Calculated properties

Within a collision-limit estimate on ωB97M(2)//PBE0-D3(BJ), the gas-phase reaction ZnCl(NEtMe) → Zn(NEtMe) + Cl (remark: not checked against measurements) is found to have a log10 of an upper bound on the high-pressure rate constant in s⁻¹ (200 °C) of -32.7, a log10 of an upper bound on the high-pressure rate constant in s⁻¹ (300 °C) of -24.0 and a log10 of an upper bound on the high-pressure rate constant in s⁻¹ (400 °C) of -17.8.
The reaction HfCl4 → HfCl3* + Cl* at a full inhibitor layer of trimethylamine (bound by NMe3 → C3H8N* + ½ H2; 3.4 per nm²) on bare W(110) surface (10 Pa gas pressure, 1.48 nm² cell) was studied in transition-state theory on r2SCAN+rVV10 (remark: not checked against measurements; from a constrained structure, not a true saddle; the inhibitors move aside, over an unknown barrier; the product can fall back, so it assumes a further step that takes 1 s; the top may be a constrained point on the way into the layer; with estimated vibrations), where its log10 of the net rate per site in s⁻¹, ignoring competing reactions (150 °C) equals -2.0, its log10 of the net rate per site in s⁻¹, ignoring competing reactions (250 °C) equals -4.3 and its log10 of the net rate per site in s⁻¹, ignoring competing reactions (350 °C) equals -5.8.
Within r2SCAN+rVV10, the reaction O-H* + Hf(NMe2)4 → O-Hf(NMe2)3* + HNMe2 (Hf(NMe2)4 = tetrakis(dimethylamido)hafnium) at a full inhibitor layer of benzotriazole (bound by benzotriazole + OH* → C6H4N3* + H2O; 2.1 per nm²) on amorphous SiO2 with 4.1 OH per nm² (1.45 nm² cell) (remark: one patch of a glass that a learned potential made; the slab has a lower form) is found to have a Bader charge of the reacting Hf atom at the transition state of 2.45 e and a Bader charge of the reacting N atom at the transition state of -1.25 e.
The reaction N-H* + HfCp(NMe2)3 → N-Hf(C5H5)(NMe2)2* + HNMe2 (HfCp(NMe2)3 = (cyclopentadienyl)tris(dimethylamido)hafnium) at a full inhibitor layer of acetic acid (bound by AcOH + NH2* → C2H3O2* + NH3; 4.3 per nm²), less one molecule per cell, on amorphous Si₃N₄ with 4.3×10¹⁴ cm⁻² NH₂ and 4.3×10¹⁴ cm⁻² NH (1.16 nm² supercell) was studied in r2SCAN+rVV10 (remark: one patch of a glass that a learned potential made; the slab has a lower form), where its Bader charge of the reacting H atom at the transition state equals 0.50 e and its Bader charge of the reacting Hf atom at the transition state equals 2.36 e.
the reaction 5 Al(C2H5)3(g) + TiI4(g) → TiAl(s) + 4 Al(C2H5)2I(g) + 7/2 C2H4(g) + 7/2 C2H6(g) was studied in ωB97M-V with measured sublimation enthalpies and rev-vdW-DF2's formation energy of the solid (remark: this method missed its lab check), where its reaction enthalpy at 298 K equals -1.60 eV.
Within RPBE on r2SCAN+rVV10 geometries, a shorted capacitor of wurtzite AlN (0001) between Ti-ended TiN(111) electrodes (10 cation planes thick, rock-salt TiN strained to fit the film, abrupt single-domain model) (remark: not checked against measurements; sensitive to spin) is found to have an out-of-plane electric field in the film (negative if it opposes the polarization) of 1.6 MV/cm.
polar Pca2₁ Hf₀.₅Zr₀.₅O₂ with cation-site fractions of 12.5% Ga and 12.5% Ta (σ = 0, Hf₁₂Zr₁₂Ga₄Ta₄O₆₄ SQS (one configuration), monodomain, direction 1 = longest axis, direction 3 = +P defined from the fluorite structure) was studied in DFT-HSE06 (remark: not checked against measurements; the polar phase is strongly distorted), where its elastic constant C44 equals 74 GPa, its elastic constant C55 equals 17 GPa and its elastic constant C66 equals 69 GPa.
Be-substituted rocksalt MgO (8 Be_Mg per 16-f.u. cell) (space group P1, single quasi-random configuration, relaxed stress-free cell, referred to pseudocubic axes a ≤ b ≤ c) was studied in DFT-PBEsol (remark: the same calculation in r2SCAN+rVV10 missed its lab check; the rock-salt cell is probably only metastable), where its soft-mode frequency along a equals 91 cm-1, its soft-mode frequency along b equals 91 cm-1, its soft-mode frequency along c equals 107 cm-1, its soft-mode share of the ionic permittivity along a equals 0.09, its soft-mode share of the ionic permittivity along b equals 0.42 and its soft-mode share of the ionic permittivity along c equals 0.15.